Calculated properties

Cu$_{13}$Ge$_2$ (space group C2/m, No. 12), (20$\bar{1}$) slab / r2SCAN / γ$_{surf}$ 1.44 J m-2
Ca2Cu2HfS5 (space group C2/m), start: r²SCAN / GW (G0W0 from r2SCAN) / calculated VBM–CBM gap 0.82 eV
InTeS$_2$ (space group R$\bar{3}$m, No. 166) / r2SCAN+rVV10 / V/N 25.2 Å3/atom
Hf$_3$Ge (space group P4$_2$/n, No. 86), (101) slab / r2SCAN+rVV10 / γ$_{surf}$ 2.26 J m-2
TiAlLiO$_4$ (space group Imma, No. 74) / r2SCAN / B$_0$ 153 GPa
PtAs (space group P$\bar{3}$m1, No. 164), (0001) slab / PBEsol / workfunction 4.44 eV
ordered CdTe$_{0.75}$Se$_{0.25}$ (space group I$\bar{4}$2m, No. 121) / r2SCAN+rVV10 / E$_b$ (hydrogenic donor) 11.8 meV / orbit radius of a donor electron in the hydrogenic model 58.6 Å / static permittivity ε$_s$ in the screened Coulomb potential of a point charge 10.4
Zr3PdGa3 (space group C2/m) / r2SCAN / shear modulus μ 64 GPa / E 166 GPa